According to HSE06+D3(BJ), VF$_5$ (vanadium(V) fluoride) (space group No. 9) (under 2 GPa) has a calculated energy band gap of 5.43 eV.
Experimentally, SiS2 (Ibam) has a formation enthalpy of -250.6 kJ/mol, or -0.8658 eV/atom (298 K). At the rVV10 level, HP1-silicon(IV) sulfide (space group No. 14) shows a ΔE$_f$ of -0.75 eV/atom.
At the r2SCAN level, KScS2 (space group P-3m1) shows a ΔE$_f$ of -2.01 eV/atom.
Experimentally, ZnS (β, F-43m) has a band gap of 3.6 eV (0 K). According to v2-sregTM, ZnS (zinc(II) sulfide) (space group No. 156) has a calculated E$_g$^dir of 2.335 eV.